## P₂Te₃ in P2₁/c
r2SCAN+rVV10 results
theoretical density: 4.97 g cm⁻³
formation energy with respect to competing phases: 125 meV atom⁻¹
E_coh: 2.80 eV per atom

## AuHf₃₀C₁₅PBr₂₉ in Cm
DFT-r2SCAN results
theoretical density: 8.28 g cm⁻³
formation energy with respect to competing phases: 38 meV atom⁻¹
E_coh: 5.93 eV per atom
density of states at the Fermi level: 0.11 per eV per atom

## ScZr₂Co₄Ge₂Si₂ in Immm
DFT-r2SCAN results
theoretical density: 6.91 g cm⁻³
formation energy with respect to competing phases: 11 meV atom⁻¹
E_coh: 5.38 eV per atom
density of states at the Fermi level: 0.57 per eV per atom

## CaNd4Sb4Te in I4/mmm
DFT-r2SCAN results
theoretical density: 6.23 g cm⁻³
formation energy with respect to competing phases: 19 meV atom⁻¹
density of states at the Fermi level: 0.09 per eV per atom